1. a-InGaZnO (In:Ga:Zn = 3:1:2), O atom (of a hydroxyl; neighbours Zn at 2.11 Å (which has 4 O), In at 2.17 Å (5 O), In at 2.34 Å (6 O); H at 0.980 Å; 0.98 Å from the defect) at interstitial H (charge +1; as a hydroxyl; nearest metals Zn at 2.4 Å, In at 2.5 Å, Zn at 2.7 Å, In at 2.8 Å and Ga at 2.8 Å): r²SCAN (remark: not checked against measurements; a learned potential made the glass; without the cell's charged background, about 0.2 eV higher per unit of positive charge; with the core hole its sign may differ) ΔEB(O 1s, initial state) with respect to the pristine-film O average 1.34 eV, initial-state oxygen 1s core-electron binding energy minus that of the same atom without the defect 1.85 eV